First-principles data

r²SCAN+rVV10 gives the reaction SiH2Cl2(g) → SiH2Cl* + Cl* (dissociative adsorption) at two bonded surface atoms (bare Si and bare Si) on otherwise hydrogen-terminated Si(110) surface (1.25 nm² cell) a d(Si–Si) at the TS (bond formed) of 2.96 Å, a d(Cl–Si) at the TS (bond formed) of 2.37 Å, a transition-state interatomic distance of the Si–Cl bond broken in the reaction of 2.20 Å and a lower bound on the TS imaginary frequency of 56 1/cm.